First-principles data

When monoclinic titanium tritelluride (TiTe3) (P21/m) is calculated with r2SCAN+D3(BJ), the N(E) within ~0.4 eV of EF is 0.334 states/eV per atom. When a neutral Pt vacancy in La2PtSi2 (C2/m) (30-atom cell) is calculated with r2SCAN+SOC, the N(E) within ~0.4 eV of EF is 0.612 states/eV per atom. When Ta13Cr3 (Amm2) is calculated with HSE06, the N(E) within ~0.4 eV of EF is 0.937 states/eV per atom. When tetragonal Al2CuSe4 (P-42m) is calculated with r2SCAN, the N(E) within ~0.4 eV of EF is 0.514 states/eV per atom. When a neutral Al-on-Nb antisite in NbWAlC (P-3m1) (32-atom cell) is calculated with PBEsol, the N(E) within ~0.4 eV of EF is 0.408 states/eV per atom. When tetragonal BiPd6Ca (P4/mmm) is calculated with HSEsol, the N(E) within ~0.4 eV of EF is 0.280 states/eV per atom. When monoclinic Hf2Se3Te (C2/m) is calculated with LDA, the N(E) within ~0.4 eV of EF is 0.179 states/eV per atom. We ran r2SCAN+D3(BJ) on Hf2Ti2VSe10 (C2/m) and found that its N(E) within ~0.4 eV of EF is 0.293 states/eV per atom, its spin polarization P close to the Fermi level is 51.52 % and its highest spin moment of any atom is 1.467 μB. We ran optB88-vdW on orthorhombic Zr4C2N (Cmmm) and found that its N(E) within ~0.4 eV of EF is 0.343 states/eV per atom. We ran HSE06 on a neutral In vacancy defect (Vac_In) (site 4 of 4) in monoclinic In8Cu4Ca (C2/m) (26-atom simulation cell) and found that its N(E) within ~0.4 eV of EF is 0.292 states/eV per atom. We ran r2SCAN+D3(BJ) on tetragonal Ta3S2 (I4/mmm) (remark: doubtful) and found that its N(E) within ~0.4 eV of EF is 0.511 states/eV per atom. When Ti3CoAl8 (P2/m) is calculated with LDA, the N(E) within ~0.4 eV of EF is 0.497 states/eV per atom. We ran HSE06 on orthorhombic Bi4Ti3Ca (Fmmm) and found that its N(E) within ~0.4 eV of EF is 0.301 states/eV per atom. When orthorhombic Pt2LaMg2 (Fmmm) is calculated with r2SCAN, the N(E) within ~0.4 eV of EF is 0.464 states/eV per atom. When tetragonal CuPt8 (I4/mmm) is calculated with SG4, the N(E) within ~0.4 eV of EF is 1.337 states/eV per atom. We ran HISS on orthorhombic MoW2NbS8 (Imm2) and found that its N(E) within ~0.4 eV of EF is 0.187 states/eV per atom. When a neutral Cu-on-Ti antisite (Cu_Ti) in tetragonal CuAuPtTi (I-4m2) (32-atom simulation cell) is calculated with r2SCAN, the N(E) within ~0.4 eV of EF is 0.521 states/eV per atom. We ran N12 on a neutral B interstitial in Y3VPd12 (P4/mmm) (32-atom cell) and found that its N(E) within ~0.4 eV of EF is 0.392 states/eV per atom, its spin polarization P close to the Fermi level is 41.40 %, its net spin magnetisation per cell is 1.599 μB and its highest spin moment of any atom is 0.935 μB. When a neutral Ca-on-Sn antisite (Ca_Sn) (8-fold site) in tetragonal Sn3Mg4Ca (P4/mmm) (32-atom simulation cell) is calculated with SCAN, the N(E) within ~0.4 eV of EF is 0.340 states/eV per atom. We ran BEEF-vdW on Pt substituting for Rh (next to 8 Hf and 6 Rh) in Hf4MnRh3 (P4/mmm) (1 in 12) and found that its N(E) within ~0.4 eV of EF is 0.723 states/eV per atom. When a P atom occupying an O lattice site (P_O) in tetragonal SnLa3O2 (I4/mmm) (1 out of 10) is calculated with HSE06, the N(E) within ~0.4 eV of EF is 0.275 states/eV per atom. We ran r2SCAN on MgMn2Rh3 (P4/mmm) and found that its N(E) within ~0.4 eV of EF is 0.800 states/eV per atom, its spin polarization P close to the Fermi level is 54.94 % and its highest spin moment of any atom is 3.770 μB. When a Sc atom occupying an Y lattice site (Sc_Y) (next to 1 Sn, 6 Y and 7 Zn) in orthorhombic SnZn5Y6 (Immm) (with 16.7% scandium) is calculated with LDA, the N(E) within ~0.4 eV of EF is 0.778 states/eV per atom. When Au substituting for Pd in LaPd (Pnma) (1 in 16) is calculated with r2SCAN, the N(E) within ~0.4 eV of EF is 0.724 states/eV per atom.